* NbCo2Ni in P4/mmm: r2SCAN magnetic moment 0.22 μ_B/atom